Simulation summary

[binary-encounter-Bethe (BEB) theory on Hartree-Fock orbitals with an ωB97M-V threshold] gaseous Be(OH)2, name: dihydroxoberyllium (remark: this method missed its lab check): peak electron-impact TICS = 5.31 Å²
[r2SCAN+rVV10] hydroxylated α-Al2O3(1-102) (4.1 terminal OH/nm², 4.1 bridging OH/nm²), surface Al atom (bonded to 5 O, and to O of the adsorbate; 1.6 Å below the adsorbate-free surface's top heavy atom) beside intact adsorbed EtOH, coverage 0.82 × 10¹⁴ cm⁻²: shortest Al–O bond length = 1.78 Å, largest bonded Al–O distance = 1.99 Å, Al(surface)-O(adsorbate) bond distance = 1.93 Å
[r2SCAN on HSE06 geometries] 4H-carborundum (P63mc, hexagonal), magnesium–magnesium defect pair (Mg_Si–Mg_Si), 4H polytype, charge 0, spin 2, on the hexagonal site of Si and the quasi-cubic site of Si, about C1 symmetry, nucleus: Mg with 4 C at 2.05 to 2.15 Å, part of the defect, 2.09 Å from the atom with the most spin (remark: a state with opposed spins is lower; the ground state is unsure): ²⁵Mg quadrupolar coupling constant CQ = -12.5 MHz, spin-up minus spin-down electron count in the atom's Voronoi cell = 0.077 electrons
[RPBE on r2SCAN geometries] AlN(0001), with OH on three in four of the top Al atoms and H2O on the rest, recoil ejection of H from the surface, kick along the outward normal to the H atom, which has 1 H-O bond to the surface and is outermost, 1.00 nm² cell at 0 K (remark: not checked against measurements): frozen-geometry removal energy E_rem of neutral H = 5.13 eV